## reaction (CH3)2NNH2* → N(CH3)2* + NH2* on Ir(111) precovered with 1.9 hfac per nm², 1.61 nm² cell, hfac: hexafluoroacetylacetonate
RPBE//rev-vdW-DF2 results
remark: the clean surface's cell may differ in width
coverage-induced shift of the transition-state energy from its clean-surface value, both relative to the gas phase: 0.20 eV

## gaseous SiHMe(OEt)2, name: diethoxy(methyl)silane (DEMS)
G0W0@ωB97X-D3(BJ)//ωB97X-D3(BJ) results
IE of occupied level 1, numbered from the top with degenerate levels merged: 10.6 eV
IE of occupied level 2, numbered from the top with degenerate levels merged: 10.8 eV
IE of occupied level 3, numbered from the top with degenerate levels merged: 11.9 eV
IE of occupied level 4, numbered from the top with degenerate levels merged: 12.1 eV
IE of occupied level 5, numbered from the top with degenerate levels merged: 13.0 eV
IE of occupied level 6, numbered from the top with degenerate levels merged: 13.6 eV

## hexagonal La₂O₃, Cu_La, charge -1, spin 1/2, about Cs symmetry, nucleus: Cu with 4 O at 1.93 to 2.12 Å and 2 La at 3.20 Å, part of the defect and with the most spin
r2SCAN on HSE06 geometries results
site spin magnetisation (Voronoi-cell integration): 0.588 electrons

## hydroxylated α-cristobalite SiO₂(101) (single silanols, 4.9 OH/nm²), reaction La-O-H* + ZnEt2 → La-O-ZnEt* + C2H6 (next cycle's ligand exchange; following O-H* + LaCp3 → O-La(C5H5)2* + CpH and then O-La(C5H5)2* + H2O → O-La(C5H5)(OH)* + CpH and then O-La(C5H5)(OH)* + H2O → O-La(OH)2* + CpH; the grafted La is bonded to two O and two OH of the surface), lateral cell size 1.63 nm²
HSE06-D3(BJ)//r2SCAN+rVV10 results
remark: the starting surface has a lower form
calculated band gap of the thin slab before the reaction step (surface states included): 6.73 eV
E_HOMO (slab, vs. vacuum, before reaction): -7.96 eV
vacuum-referenced LUMO level of the slab prior to the reaction: -1.23 eV
calculated E_LUMO − E_HOMO of the thin slab in the TS configuration (surface states counted): 4.96 eV
calculated electronic gap of the thin slab model with its surface states following the reaction and release of any volatile product: 5.17 eV
highest occupied level of the slab relative to the vacuum level after the reaction and removal of any gaseous product: -6.35 eV